First-principles data

r²SCAN molecular dynamics gives one impact of a neutral 14.3 eV Xe atom on clean Pt(111) surface (incident axis tilted 45° from the surface normal, two top-layer Pt atoms 0.89 and 1.11 Å off axis, slab T = 0 K, depth from the top host atom (+ below, − above)) (remark: one trajectory, not a mean) a depth of the projectile at t = 87.8 fs of -1.78 angstrom, a depth of the projectile at t = 95.7 fs of -1.80 angstrom, a depth of the projectile at t = 140.4 fs of -2.53 angstrom, a depth of the projectile at t = 182.4 fs of -3.35 angstrom, a depth of the projectile at t = 203.4 fs of -3.76 angstrom and a depth of the projectile at t = 245.5 fs of -4.57 angstrom. TASK on r²SCAN geometries gives phosphorus-doped 4H-SiC (P6_3mc) containing 1.0×10²¹ cm⁻³ of substitutional P_C (2.08% of that sublattice) (uncharged dopants in a regular array, each on a hexagonal site next to 4 silicon atoms, r2SCAN lattice as before doping, 3m symmetry at the dopant, SOC ignored) (remark: not checked against measurements; another form is close in energy, and other methods may prefer it) a number of free electrons per dopant atom of 1. HSE06+D3(BJ)//r²SCAN+rVV10 predicts that Rh2 adsorbed on the α-cristobalite SiO2(101) surface with 4.9 Si-H groups per nm² (putative ground state, reactive adsorption included) (remark: the same calculation in r2SCAN+rVV10 missed its lab check; it reacts with the surface, and a lower structure may well be missing) has a per-atom dissociation energy of the supported cluster into isolated adatoms of 0.65 eV and a mean adsorption energy per atom relative to free atoms (positive = exothermic) of 2.92 eV. r²SCAN molecular dynamics predicts that a recoiling Si atom in Si (space group Fd-3m) (bonded to 4 Si, 144-atom cell at 0 K, kicked along [0.33 0.32 1], 30° from pointing at a bonded neighbour, on a line that passes 1.2 Å from the Si atom 2.0 Å ahead, one trajectory after a recoil of 24.8 eV) has a potential energy relative to the perfect crystal at 37.28 fs of 12.09 eV, a potential energy relative to the perfect crystal at 54.95 fs of 15.93 eV and a potential energy relative to the perfect crystal at 84.78 fs of 20.42 eV.